Within DD-r2SCAN, the vacancy–O complex (Va_Si–O_i) in zinc-blende Si0.5Ge0.5 (an ordered alloy, net spin 1 μB at charge -1 and 0 μB at charge -2) (remark: the same atoms are lower as another defect; from an extrapolated curve; such barriers missed their lab check, and real ones can be far lower) is found to have a classical hole capture barrier at charge -2 from the configuration coordinate diagram of 1.42 eV.
Within HSE06 + one-dimensional multiphonon theory, Hf-site Zn (Zn_Hf) in hafnium orthosilicate (I41/amd) (net spin 2 μB at charge +2 and 1 μB at charge +1) (remark: the same atoms are lower as another defect; such values missed their lab check badly, and real capture can be far faster) is found to have a direct nonradiative multiphonon hole capture cross section at T = 300 K, initial charge state +1 of 2.9e-22 cm², a direct nonradiative multiphonon hole capture cross section at T = 450 K, initial charge state +1 of 1e-20 cm², a direct multiphonon hole capture coefficient at 300 K for the defect in charge state +1 of 1.8e-15 cm³/s and an activation energy of the hole capture cross section near 300 K for charge state +1 of 0.26 eV.
Within ωB97X-D3(BJ), the transition state of the gas-phase oxidative addition Ir(hfac)(CO)2 + Si2H6 → Ir(SiH3)2(hfac)(CO)2 (singlet path; hfac: hexafluoroacetylacetonate) is found to have a breaking Si–Si bond length of 2.45 Å, a MBO(Si–Si) for the bond being broken of 0.85, a TS Ir-Si distance (shorter forming bond) of 2.63 Å, a Mayer bond index of the shorter forming Ir–Si bond of 0.33, a longer incipient Ir-Si bond distance of 2.87 Å and a Mayer bond order of the longer forming Ir–Si bond of 0.17.
An O atom (bonded to 2 Ga and 1 Zn; 2.53 Å from the defect) at an O vacancy holding one H (charge -1; as H on metal; the missing O was bonded to 1 In, 1 Ga and 2 Zn; nearest metals In at 1.6 Å, Ga at 1.6 Å, Zn at 2.5 Å, Ga at 2.9 Å and Zn at 2.9 Å) in amorphous mixed oxide of indium, gallium and zinc in the atomic proportions 1:1:2 was studied in HSE06 on r2SCAN geometries (remark: such values missed their lab check; a learned potential made the glass; metals trap two of the electrons, and in HSE06 such forms are almost never as stable as charge +1), where its NQCC C_Q for ¹⁷O equals 3.32 MHz.
amorphous Ru50Ti50 with one added Hf atom (relaxed from the largest voids, mean over sites) was studied in DFT (r2SCAN) (remark: this method missed its lab check; a learned potential made the glass; single hops understate the barrier to diffusion), where its lowest single-hop migration barrier equals 1.30 eV.
Within LAK on r2SCAN+rVV10 geometries, 2H-WS2 (P63/mmc) with I on 2.08% of the S sites (7.7×10²⁰ cm⁻³) (bulk layered crystal, periodic array of neutral dopants, at the undoped r2SCAN+rVV10 lattice, no spin-orbit coupling) (remark: not checked against measurements; its carriers are neither clearly free nor bound) is found to have a shift of the lowest majority-spin component of the split CBM relative to the undoped CBM of -0.283 eV, a fraction of the majority-spin conduction-band-edge spectral weight in the lowest of its split levels of 28 %, a shift of the second-lowest majority-spin component of the split CBM relative to the undoped CBM of -0.055 eV, a spectral weight of the second-lowest component of the split conduction band edge, spin majority of 35 %, a majority-spin doping-induced shift of the third-lowest split conduction band edge level of 0.005 eV and a SW of the third-lowest conduction-band-edge sublevel, majority spin of 27 %.
The B–C complex (B_Si–C_Si) in beta-trisilicon tetranitride (net spin 2 μB at charge +1 and 1 μB at charge 0, in a metastable form at charge 0) was studied in hybrid DFT (HSE06) (remark: such values missed their lab check), where its FWHM at 0 K of the luminescence from electron capture by a centre of charge +1 equals 0.67 eV.
an As dangling bond (backed by one Al, one Ga and one In) near the interface of Al2O3 on As-terminated In0.5Ga0.5As(001) (1.1 Å into the In0.5Ga0.5As from interface 1, the upper As-terminated (001) face of In0.5Ga0.5As against Al2O3, total charge 0, reaction: As-H + H′2 → As-H′ + HH′) was studied in RPBE (remark: one path at one site in one model; an end point may not be fully relaxed; more than one step, with one saddle converged; not checked against measurements), where its ETS − EIS equals 0.57 eV.
Within rev-vdW-DF2, a bilayer of SnSSe (S-Sn-Se from the bottom) midway between AbC AcB and AbC BaC stacking (sites lettered from the bottom, anions in capitals) (remark: not checked against measurements) is found to have an electrostatic potential offset between vacuum plateaus (top minus bottom) of 560.5 mV.
Within CCSD(T)//ωB97X-D3(BJ), the gas-phase dissociation AsCl2(NEt2) → AsCl2 + NEt2 (remark: not checked against measurements) is found to have an energy required to break the bond at T = 0 K of 2.63 eV.
SiH3SiH2SiH2/iPr-amd-covered CoSi2(111) (Si-terminated, 1.3 iPr-amd/nm²) (1.49 nm² cell, iPr-amd: N,N'-diisopropylacetamidinate) was studied in optB88-vdW//rev-vdW-DF2 (remark: the same calculation in rev-vdW-DF2 missed its lab check on clean surfaces), where its formation energy referenced to gas-phase SiH4 and H2 equals -0.80 eV.
Within LAK on r2SCAN geometries, heavily doped ZnTe (F-43m) with 1.56% substitution of Te by Cl ([Cl] = 2.8×10²⁰ cm⁻³) (periodic array of neutral dopants, at the undoped r2SCAN+rVV10 lattice, no spin-orbit coupling) (remark: the same calculation in HSE06 missed its lab check; the sampled k-points may miss some valleys) is found to have a blue shift of the absorption edge of the undoped host at the same electron concentration in jellium of 0.432 eV, a m*_opt (undoped host + jellium, same electron concentration) of 0.234 m0 and an unscreened plasma frequency of the undoped host with the same number of electrons in a jellium background of 1.28 eV.
One triplet O2 molecule in TiO2 in the amorphous state (at one cell's bottleneck, in a ring of 4 Ti and 4 O atoms, centred 1.95 Å from the nearest atom of the undisturbed glass, closest contact O to Ti 2.26 Å) was studied in PBE0-D3(BJ) on r2SCAN+rVV10 geometries (remark: not checked against measurements; a learned potential made the glass; bonds of the glass change; the search can miss sites where the gas takes an electron or reacts; the gas is partly an ion, which semilocal DFT favours; a lower path may be missing), where its permeation activation energy EP (maximum along the most favorable pathway through the glass, measured from the free gas) equals 3.91 eV and its energy barrier for diffusion along the easiest path through the glass (highest point minus lowest-energy site) equals 2.89 eV.
The Si–vacancy complex (Si_As–Va_Ga) in zinc-blende gallium(III) arsenide (in its lowest form at each charge) was studied in hybrid DFT (HSE06), where its lowest eigenvalue of the elastic dipole tensor in charge state -2, with the Fermi level at the VBM (positive for lattice expansion) equals -13.1 eV, its second-largest principal value of the elastic dipole tensor Pij at q = -2 with the Fermi level at the valence band edge (positive sign for expansion) equals -2.6 eV and its highest principal component of the elastic dipole tensor, P_max (charge state -2, Fermi level at the valence band maximum, positive for expansion of the host) equals -2.6 eV.
Within ωB97M-V/C-PCM//B3LYP-D4, wet-etch hydrolysis of the Si-O bond of Si(CH2OH)(OH)2-OSiH3 by water with H3PO4 as helper (cluster stand-in for a low-k film or silane monolayer) (3 further explicit waters, etchant at 1 mol/L, associative path) (remark: this method missed its lab check) is found to have a G_rel of the reactant complex (RC) at 25 °C, with the infinitely separated reactants set to zero of 7.4 kJ/mol, a Gibbs energy of the addition intermediate at 25 °C measured from the isolated reactants of 77.4 kJ/mol, a ΔG_TS2 (Si-O breaking + H transfer, T = 25 °C, relative to the free reactants) of 74.0 kJ/mol and a Gibbs free energy of the product complex relative to the separated reactants at 25 °C of 20.2 kJ/mol.
RhCl(CO)2 adsorbed on (110)-oriented RhAl with Al/Rh termination after predeposition of 15.8 Rh atoms/nm² (1.01 nm² cell) was studied in r2SCAN+rVV10//rev-vdW-DF2 (remark: the same calculation in rev-vdW-DF2 missed its lab check on clean surfaces; the surface itself rearranges), where its adsorption energy E_ads (negative = bound) equals -4.54 eV.
Within DFT (PBEsol), wurtzite ZnS with Cd on 50% of the cation sites (stress-free, one quasi-random Zn24Cd24S48 cell, uniform polarization reversal through the layered hexagonal structure) (remark: not checked against measurements) is found to have a ΔEsw (switching barrier) of 257.5 meV per formula unit, a ΔE(reversed − initial), same dopant site occupancy of 0.2 meV per formula unit and a switched charge density along c divided by two (Ps) of 58.6 μC/cm2.
Within r2SCAN+rVV10, the reaction GaCH3* → Ga* + CH3* (decomposition of an adsorbed fragment; the group's CH3 moves to a surface Ge atom that is two bonds from its site) bridging the two atoms of one dimer (Ge and Ge) on otherwise clean Ge(001)-2×1 (2.56 nm² cell) (remark: the surface rearranged as it relaxed) is found to have a new C-Ge bond length in the product of 1.97 Å.
Within BEEF-vdW on rescaled rev-vdW-DF2 geometries, W-doped Ru(10-11) (one substitutional dopant, site 4.4 Å below the surface) (remark: the same calculation in rev-vdW-DF2 missed its lab check on pure metals) is found to have an energy to replace one ruthenium atom with tungsten using the elemental solids as reservoirs of -0.26 eV.
Within PBEsol on HSE06 geometries, the C–Y complex (C_O–Y_Al) in alpha-aluminium oxide (R-3c) (charge +1, spin 1/2, about C1 symmetry, nucleus: Al with 5 O at 1.86 to 1.99 Å and 1 C at 2.10 Å, 2.1 Å from the atom with the most spin) (remark: a lower, rearranged state exists; the isotropic part lacks core polarization) is found to have an a_iso(²⁷Al) of 39.1 MHz and an axial part b of the aluminum-27 hyperfine interaction (A∥ = A_iso + 2b) of 6.29 MHz.
The N–vacancy complex (N_O–Va_O) in dicopper oxide (Pn-3m) (charge -1, Cs but nearly C3v symmetry, local vibrational mode: the 3rd highest of 3) was studied in RPBE at r2SCAN's lattice (remark: its lab check passed, but had no case like this; the structure may be metastable in r2SCAN), where its harmonic frequency ω equals 680 1/cm.
Y on Zr's site next to Y on Zr's site in ZrSiO4 (I41/amd) (charge -1, spin 1/2, about Cs symmetry, nucleus: O with 1 Si at 1.62 Å, 1 Zr at 2.11 Å and 1 Y at 2.39 Å, 2.85 Å from the atom with the most spin, mean of 2 alike) was studied in hybrid DFT (HSE06), where its ¹⁷O Fermi contact term equals -2.92 MHz, its uniaxial hyperfine constant b of the oxygen-17 nucleus (A∥ = a + 2b) equals -4.20 MHz, its ¹⁷O CQ equals -3.22 MHz, its electric field gradient asymmetry parameter equals 0.10, its site spin magnetisation (Voronoi-cell integration) equals 0.022 electrons and its atomic s spin population ρs (PAW sphere) equals 0.001 electrons.
adsorbed SiClOCH3 on the silicon-terminated (210) surface of HfSi (indexed with b < c < a) was studied in RPBE//rev-vdW-DF2 (remark: the same calculation in rev-vdW-DF2 missed its lab check), where its formation energy relative to CH4(g), H2O(g), SiH4(g), HCl(g) and H2(g) equals -0.33 eV.
Within RPBE ΔSCF on r2SCAN+rVV10 geometries, a C atom (bonded to H and 2 C, and to Pt of the surface) of intact adsorbed hexafluoroacetylacetone (enol) on bare Pt(111) slab (coverage 0.94 per nm²) (remark: its lab check passed, but had no case like this) is found to have a C 1s binding energy (referenced to the Fermi level, calibrated to one measured line) of 284.29 eV.